First-principles data

compound & space group & theory & result \\
\hline
AsTeS$_{3}$ & P2$_{1}$/c, No. 14 & r²SCAN shifted to the HSE06 gap with spin–orbit coupling & refractive index at 589 nm (along b) 3.05; refractive index at 589 nm (at 29° from c) 3.20; refractive index at 589 nm (at 31° from a) 4.75 \\
Ag$_{3}$ReCl$_{7}$ & Cm, No. 8 & r²SCAN+rVV10 shifted to the HSE06 gap & refractive index at 589 nm (at 3° from a) 2.10; refractive index at 589 nm (at 8° from b) 2.15; refractive index at 589 nm (nearly perpendicular to the ab plane) 2.20 \\